DFT results

Crystal & System & Method & Remark & Activation barrier (from the adsorbed state) [eV] & Transition-state energy (relative to the separated reactants) [eV] & Reverse barrier (from the adsorbed products) [eV] & Overall barrier (largest rise from any state to a later one, desorption included) [eV] \\
\hline
alpha-cristobalite SiO$_2$ (101) surface, single silanol coverage 4.9 /nm² & reaction O-Ni(C5H5)* + N2H4 → O-Ni(NHNH2)* + CpH (co-reactant's ligand exchange; following O-H* + NiCp2 → O-Ni(C5H5)* + CpH; the grafted Ni is bonded to one O of the surface), slab model with a 1.63 nm² lateral cell & rev-vdW-DF2//r²SCAN+rVV10 & r2SCAN+rVV10 missed its lab check on barriers & 1.74 & 0.69 & 0.18 & 1.74 \\